crystal	symmetry	case	method	remark	specific surface energy [J/m²]
La4AuAg2Ga	R-3m	(11-20) surface, 7.9 Å film	DFT (LDA)	doubtful: it includes the strain energy of another functional's geometry	0.96
orthorhombic potassium silver trifluoride (KAgF3)	Pnma	(100) face, 9.2 Å film	DFT-HSE06	doubtful: it includes the strain energy of another functional's geometry	0.10
tetragonal Cs2MgCl4 (cesium magnesium chloride)	I4/mmm	(001) face, 8.4 Å film	rev-vdW-DF2	doubtful: it includes the strain energy of another functional's geometry	0.14
tetragonal PbSn4S5 (lead tin sulfide)	I4	(100) face, 13.7 Å film	AM05	doubtful: it includes the strain energy of another functional's geometry	0.31
tetragonal Au-Ag-Zn compound Au2AgZn	P4/mmm	(110) face, 6.3 Å film	PET-MAD-S 1.6 (machine-learned potential)	-	0.99
orthorhombic Ca-La-Ni-Cu compound CaLaNiCu	Amm2	(110) face, 4.3 Å film	DFT (LDA)	doubtful: it includes the strain energy of another functional's geometry	0.99
orthorhombic Sc-Zr-Co compound ScZr2Co	Pnma	(100) face, 9.2 Å film	DFT-HSE06	doubtful: it includes the strain energy of another functional's geometry	1.83
orthorhombic YAgSe2 (yttrium silver selenide)	P212121	(001) face, 20.4 Å film	optB88-vdW	doubtful: it includes the strain energy of another functional's geometry	0.64
trigonal Zr8NO2	P-3m1	(10-10) face, 17.5 Å film	DFT-r2SCAN	-	1.56
hexagonal ordered Ta0.5Nb0.5N	P-6m2	(11-20) face, 5.9 Å film	DFT-PBEsol	-	3.28
trigonal CaSnTeO6	P312	(11-20) face, 10.6 Å film	rMS-RPBEl	doubtful: it includes the strain energy of another functional's geometry	1.16
ScV4Ru5	P4/mmm	(101) surface, 11.8 Å film	GAM	doubtful: it includes the strain energy of another functional's geometry	3.02
Ca2BN2Cl	Pnma	(001) surface, 9.0 Å film	optB88-vdW	doubtful: it includes the strain energy of another functional's geometry	1.92
hexagonal La2RhPtP2 (lanthanum rhodium platinum phosphide)	P-6m2	(11-20) face, 8.3 Å film	DFT (LDA)	doubtful: it includes the strain energy of another functional's geometry	1.55
hexagonal AgAuAl2O4 (silver gold aluminum oxide)	P-6m2	(11-20) face, 5.8 Å film	DFT-PBEsol	-	1.30
Ti2WCu4Al	P21/m	(100) surface, 11.6 Å film	rev-vdW-DF2	doubtful: it includes the strain energy of another functional's geometry	2.33
cubic Fe-Sn compound Fe3Sn	Pm-3m	(111) face, 6.5 Å film	TM	doubtful: it includes the strain energy of another functional's geometry	1.74
tetragonal Y-Cu-Zn compound Y3CuZn2	P4/mmm	(101) face, 13.2 Å film	HSE12	doubtful: it includes the strain energy of another functional's geometry	1.39
rhombohedral Sr-Ca-Rh-Ga compound SrCaRhGa	R3m	(11-20) face, 4.3 Å film	DFT-PBEsol	-	0.69
PtTe	P42/mmc	(101) surface, 3.4 Å film	SevenNet-0 (machine-learned potential)	-	0.56
Zr2NbBi	P4/mmm	(110) surface, 7.8 Å film	HSE03	doubtful: it includes the strain energy of another functional's geometry	1.38
tetragonal Y-Sc-Ag compound Y4ScAg5	P4/mmm	(110) face, 9.9 Å film	PET-OMAD-S (machine-learned potential)	-	0.98
tetragonal Ta-Ru-Cu compound TaRuCu2	I4/mmm	(100) face, 9.1 Å film	PET-MAD-S 1.6 (machine-learned potential)	-	2.59
Co2Ni2InSb	P-6m2	(11-20) surface, 6.4 Å film	SevenNet-0 (machine-learned potential)	not the ground state	0.99
tetragonal Pt8Te (platinum telluride)	I4/mmm	(001) face, 4.0 Å film	DFT-HSE06	doubtful: it includes the strain energy of another functional's geometry	1.66
Au5Ag6Sn	Immm	(001) surface, 18.4 Å film	r2SCAN+SOC	doubtful: it includes the strain energy of another functional's geometry	1.10
trigonal ordered Mg0.25Zn0.75Te	P3m1	(11-20) face, 8.7 Å film	DFT-r2SCAN	-	0.28
monoclinic Ag2Cu2TeO6	C2/m	(010) face, 4.4 Å film	DFT-PBEsol	not the ground state	0.77
cubic La-Sc-Ag-Ga compound LaScAgGa	F-43m	(110) face, 12.6 Å film	DFT-r2SCAN	-	0.95
orthorhombic BaCoSi2 (barium cobalt silicide)	Pmmn	(100) face, 5.8 Å film	r2SCAN+rVV10	-	1.24
monoclinic Ca-Rh-Ag compound Ca8RhAg2	C2/m	(110) face, 10.0 Å film	DFT-PBEsol	-	0.53
tetragonal CaRh2Ge2 (calcium rhodium germanide)	P4/nmm	(100) face, 6.3 Å film	DFT-HSE06	doubtful: it includes the strain energy of another functional's geometry	1.22